Simulation summary

* CuF<sub>2</sub>, free-standing 2D crystal, with the lattice vectors of AgF<sub>2</sub>: HSE06 hybrid DFT net magnetic moment μ 0.33 Bohr magnetons per atom
* In<sub>3</sub>Sb<sub>3</sub>SeTe<sub>8</sub> (Cm, #8): PET-OMat-S+D3(BJ) (machine-learned potential) formation energy -0.22 eV per atom
* HfPtS<sub>2</sub>Se<sub>2</sub> (P3m1, #156): DFT (PBE) calculated VBM–CBM gap 0.50 eV
* α-BiB<sub>3</sub>O<sub>6</sub>, +1.5% equibiaxial strain in (100): PET-MAD-S 1.6 (machine-learned potential) (remark: doubtful: it relaxed to a cell whose proportions differ from the given one's by over 8%) frequency of the lowest Γ-point optical mode (negative values denote imaginary frequencies) 131.2 cm-1
* Co2RuPdSi8 (Pmm2): AM05 (remark: doubtful: it includes the strain energy of another functional's geometry) formation energy -0.47 eV per atom
* YSc2N3 (P-3m1): MACE-MPA-0+D3(BJ) (machine-learned potential) average volume per atom 12.3 Å^3/atom
* Li<sub>2</sub>Cd<sub>2</sub>NAs (R3m, #160), under 15 GPa: SCAN electronic DOS in a window of about ±0.2 eV centered on the Fermi energy 0.066 states/eV per atom
* CoFe (Cmmm, #65): DFT-LDA electronic DOS in a window of about ±0.2 eV centered on the Fermi energy 1.115 states/eV per atom, average band velocity magnitude at E<sub>F</sub> 3.076 10⁵ m/s, spin polarisation of the electronic states near the Fermi level -54.57 %, largest single-site spin moment (m<sub>max</sub>) 2.432 Bohr magnetons [lab value: CoFe (ordered CsCl type, Pm-3m): ordered moment = 3.05 μB (for Fe, approximate)]
* LaCeCu<sub>2</sub>Sn<sub>2</sub> (P-6m2, #187): RPBE net magnetic moment μ 0.15 Bohr magnetons per atom
* Be<sub>3</sub>ZnO<sub>3</sub>S (Pm, #6): AM05 (remark: doubtful; without LO-TO splitting) highest optical phonon frequency at Γ 847 cm-1
* Ba<sub>3</sub>Mo<sub>2</sub>O<sub>7</sub> (I4/mmm, #139), with the lattice vectors of Ba<sub>3</sub>Zr<sub>2</sub>O<sub>7</sub>: DFT-LDA electronic DOS in a window of about ±0.4 eV centered on the Fermi energy 0.391 states/eV per atom
* BaAl<sub>2</sub> (P4/nmm, #129): DFT (PBE) frequency of the lowest Γ-point optical mode (negative values denote imaginary frequencies) 77.01 cm-1
* IrCu<sub>3</sub> (Pmm2, #25): DFT (PBEsol) (remark: doubtful) electronic DOS in a window of about ±0.2 eV centered on the Fermi energy 0.702 states/eV per atom
* LiAuSb (P4/nmm, #129), -3% equibiaxial strain in (100): r2SCAN meta-GGA c lattice constant 5.972 Å, mass density 8.378 g/cc, average nearest-neighbor distance 2.742 Å, minimum distance from Li to its nearest neighbors 2.750 Å, longest Li bond length in the first coordination shell 3.293 Å, lattice strain Δd/d<sub>0</sub> of the (100) planes 2.266 %
* rock salt SnTe, +1.5% equibiaxial strain in (0001): DFT (PBE) calculated VBM–CBM gap 0.00 eV [lab value: unstrained SnTe (NaCl type, Fm-3m): band gap = 0.18 eV (300 K)]
* Ru<sub>5</sub>Co<sub>2</sub>MnNi<sub>2</sub> (P4/mmm, #123): DFT (PBEsol) formation energy 0.27 eV per atom